With r2SCAN meta-GGA, we obtain for Cu2O (space group Fd-3m) a formation energy of -0.27 eV/atom. In the lab, Cu2O (Pn-3m) shows a formation enthalpy of -169 kJ/mol (298 K). With HSE06 hybrid DFT, we obtain for Cd2O6SbY (space group R3) a formation energy of -1.92 eV/atom. Calculations on Cu3InSnSe2 (space group R-3m) with HSE06 hybrid DFT yield a formation energy of -0.11 eV/atom. With PET-OMat-S (machine-learned potential), we obtain for AsHfNi (space group P6_3/mmc) a formation energy of -0.75 eV/atom. With rVV10, we obtain for AgHS (space group Aem2) a formation energy of -0.16 eV/atom. With rVV10, we obtain for ordered Hf0.5Zr0.5S1.5Te0.5 (space group P3m1) a formation energy of -1.46 eV/atom. Calculations on CN3TaZr3 (space group Amm2) with rMS-RPBEl (remark: doubtful: it includes the strain energy of another functional's geometry) yield a formation energy of -1.29 eV/atom. With HSE06 hybrid DFT, we obtain for AlSe4W (space group Cmmm) a formation energy of -0.31 eV/atom. With rSCAN, we obtain for InNi2Sn (space group Cmcm) (remark: doubtful: it includes the strain energy of another functional's geometry) a formation energy of -0.06 eV/atom. With r2SCAN meta-GGA, we obtain for ordered In0.625Al0.375P0.625As0.375 (space group P3m1) a formation energy of -0.46 eV/atom. Calculations on SbTa2Ti (space group Ama2) with DFT (PBEsol) yield a formation energy of -0.23 eV/atom. With SCAN, we obtain for In4N3Sb (space group Pmm2) (remark: doubtful: it includes the strain energy of another functional's geometry) a formation energy of 0.10 eV/atom. Calculations on LaYSbTe (space group R3m) with DFT (PBEsol) yield a formation energy of -1.41 eV/atom. Calculations on SbScSe (space group I4/mmm) with SOGGA11 yield a formation energy of -1.12 eV/atom. Calculations on Mg3S2Te (space group Cmc2_1) with AM05 yield a formation energy of -1.15 eV/atom. Calculations on MnSnF6 (space group R-3) with r2SCAN meta-GGA (remark: not the ground state) yield a formation energy of -2.82 eV/atom. With DFT (PBEsol), we obtain for AlOSr3 (space group Pm-3m) a formation energy of -1.19 eV/atom. Calculations on CaO6PdSb2 (space group R3) with DFT (PBEsol) yield a formation energy of -1.34 eV/atom. With SCAN+rVV10, we obtain for chalcopyrite InGaP2 (space group I-42d) a formation energy of -0.37 eV/atom. Calculations on PSi (space group R3m) with RPA@r²SCAN yield a formation energy of -0.17 eV/atom. In the lab, PSi (Cmc21) shows a formation enthalpy of -15 kcal/mol, or -0.325 eV/atom. Calculations on P3W2 (space group P-6m2) with rev-vdW-DF2 yield a formation energy of -0.38 eV/atom. Calculations on Al2N4SnZn (space group I-4) with MACE-MPA-0 (machine-learned potential) yield a formation energy of -0.74 eV/atom. With r2SCAN meta-GGA, we obtain for As2CaLuNi2 (space group P-3m1) a formation energy of -1.02 eV/atom. With r²SCAN+D3(BJ)-ATM, we obtain for BaIO6Rh (space group P312) a formation energy of -1.35 eV/atom. Calculations on AlCu2Se4Tl (space group I-4) with HSE06 hybrid DFT yield a formation energy of -0.56 eV/atom. With PET-OMat-S (machine-learned potential), we obtain for Al3NiPt4 (space group I4/mmm) a formation energy of -0.84 eV/atom. Calculations on CuSnSrZn2 (space group Imm2) with N12 yield a formation energy of -0.21 eV/atom. With r2SCAN meta-GGA, we obtain for CsLiI2 (space group P4/nmm) a formation energy of -1.70 eV/atom. Calculations on Y3PdAg2 (space group P4/mmm) with r²SCAN+D3(BJ)-ATM yield a formation energy of -0.53 eV/atom. Calculations on MoRuRhSi (space group I4/mmm) with PET-OMat-S (machine-learned potential) yield a formation energy of -0.44 eV/atom. Calculations on ordered Ga0.8Al0.2N (space group R3m) with DFT (PBEsol) yield a formation energy of -0.75 eV/atom. Calculations on InMg4Zn3 (space group P4/mmm) with DFT (PBEsol) yield a formation energy of -0.06 eV/atom.